DFT results

At the r2SCAN level, interfacial Ni in Mo(110)/bcc Ta(110) matched in a coincidence cell (energetically preferred site, coverage of one solute per 0.63 nm², surface cells matched 9:8, misorientation 19.5°, Ta in-plane strains 1.1% and 1.1%) (remark: an idealized interface, with no sites tried inside the Ta; an atom of the conductor has entered the other material) shows a shortest Ni-Mo distance from the solute of 2.48 Å, a shortest Ni-Ta distance from the solute of 2.58 Å, a Bader charge of the Ni solute of -1.03 e, a Hirshfeld magnetic moment of the Ni solute of 0.00 μB and a Voronoi volume of the Ni solute of 14.6 Å³.
According to r2SCAN, Ni at the bcc Mo Σ13 (510)[001] symmetric tilt boundary (most energetically favourable site, 1 impurity atom per 0.76 nm²) has a shortest Ni-Mo distance from the solute of 2.44 Å, a Bader charge of the Ni solute of -0.89 e and a Voronoi volume of the Ni solute of 12.3 Å³.